Simulation summary

compound  method  remark  result
Ru(CH3CH(CH2)CH3)Cl3 on Al-terminated RuAl(100)  rev-vdW-DF2  -  intra-adsorbate C–H bond length 1.17 Å; r_max(Ru–Cl), adsorbate-internal bonds 2.54 Å
SiCl3CH3 adsorbed on the Si-terminated (10-11) surface of hexagonal MoSi2  rev-vdW-DF2  -  intra-adsorbate C–H bond length 1.10 Å; intra-adsorbate C–Si bond length 1.84 Å; r_max(Si–Cl), adsorbate-internal bonds 2.07 Å
Mo(C2H4)I3* on Mo(110)  rev-vdW-DF2  some starts fell apart, so it may be short-lived  intra-adsorbate C–H bond length 1.15 Å; r_max(Mo–I), adsorbate-internal bonds 2.99 Å
CH4 adsorbed on Ni(111)  rev-vdW-DF2  -  intra-adsorbate C–H bond length 1.10 Å
CH3F on the Co/Si-terminated (100) surface of CoSi  rev-vdW-DF2  -  intra-adsorbate C–H bond length 1.10 Å; intra-adsorbate C–F bond length 1.42 Å
Rh(CH3C(O)CHC(CH2)O)(C2H4)2 adsorbed on the Rh(211) surface  rev-vdW-DF2  -  intra-adsorbate C–H bond length 1.16 Å; intra-adsorbate Rh–O bond length 2.18 Å; intra-adsorbate C–O bond length 1.31 Å
Co(CH2CHCH2)(CO)2 on the Al/Co-terminated (110) surface of CoAl  rev-vdW-DF2  -  intra-adsorbate C–H bond length 1.14 Å; intra-adsorbate C–O bond length 1.19 Å
Al(CH3CH(CH2)CH3)2(EtCp) adsorbed on Al/Ir-terminated IrAl(110)  rev-vdW-DF2  -  intra-adsorbate C–H bond length 1.15 Å
CH4 adspecies on the Si termination of tetragonal WSi2(112)  rev-vdW-DF2  -  intra-adsorbate C–H bond length 1.10 Å
SiCl3CH3 adsorbed on Si-terminated TaSi2(10-12)  rev-vdW-DF2  -  intra-adsorbate C–H bond length 1.10 Å; intra-adsorbate C–Si bond length 1.85 Å; r_max(Si–Cl), adsorbate-internal bonds 2.06 Å